Simulation summary

Crystal	Symmetry	Functional	Remark	Mixing energy relative to HfSiO<sub>4</sub> and HfSnO<sub>4</sub> in the I41/amd structure [meV per atom]
SnHf<sub>2</sub>SiO<sub>8</sub>	I-4m2, no. 119	AM05	doubtful: it includes the strain energy of another functional's geometry	33.19